wurtzite BeO alloyed with Zn at 25% of the cation sites, zero pressure, one Be36Zn12O48 SQS
functional: r²SCAN
remark: not checked against measurements
electromechanical coupling kt²: 1.0 %

wurtzite ZnO alloyed with Cd at 8.33% of the cation sites, (0001) film, equibiaxial strain -2%, one SQS realization, cell contents Zn44Cd4O48
functional: GGA-PBEsol
remark: not checked against measurements; the gap is narrow, which makes responses unsure
electromechanical coupling kt²: 4.5 %

wz-GaN alloyed with As at an anion fraction of 4.17%, supercell of Ga48N46As2, σij = 0 for all components
functional: r²SCAN
remark: not checked against measurements
electromechanical coupling kt²: 1.4 %